4H-silicon carbide, oxygen interstitial, 4H polytype, neutral by r2SCAN meta-GGA (remark: rough, as an atom is too loosely held to be harmonic; its structure depends on the supercell's size) => on-site force constant of O (softest direction) 1.6 eV/Å², on-site force constant of O (intermediate direction) 12.9 eV/Å², on-site force constant of O (stiffest direction) 71.6 eV/Å²